| Formula | Space group | Functional | Largest spin moment within a sphere [μB] |
|---|---|---|---|
| Sc2FeGeC | P4/mmm | DFT-r2SCAN | 2.33 |